Computed values

transition-state theory on rev-vdW-DF2//r2SCAN+rVV10 gives HfCl4 adsorbed on a full inhibitor layer of 1,2-ethanedithiol (bound by ethanedithiol + OH* → C2H5S2* + H2O; 3.3 per nm²), less one molecule per cell, on amorphous HfO2 film surface with an areal OH density of 6.7/nm² (1.19 nm² cell) (remark: not checked against measurements; one patch of a glass that a learned potential made; with estimated vibrations) an Arrhenius Ea for molecular desorption at 250 °C of 1.09 eV, a log10(k_des/s⁻¹) for molecular desorption at 150 °C of 4.7, a log10(k_des/s⁻¹) for molecular desorption at 250 °C of 7.2 and a log10(k_des/s⁻¹) for molecular desorption at 350 °C of 8.9.

transition-state theory on optB88-vdW//r2SCAN+rVV10 predicts that the reaction AlH3(NMe3) → AlH2(NMe3)* + H* (AlH3(NMe3) = trihydrido(trimethylamine)aluminium) on bare TiN(100) (1.16 nm² cell, gas at 10 Pa) (remark: r2SCAN+rVV10 missed its lab check on sticking probabilities; its electronic state is in doubt; the product can fall back, so it assumes a further step that takes 1 s; with estimated vibrations) has a log10(r_net / s⁻¹) per site at 150 °C, competing reactions neglected of -10.7, a log10(r_net / s⁻¹) per site at 250 °C, competing reactions neglected of -8.7, a log10(r_net / s⁻¹) per site at 350 °C, competing reactions neglected of -7.4 and a log10(r_net / s⁻¹) per site at 450 °C, competing reactions neglected of -7.3.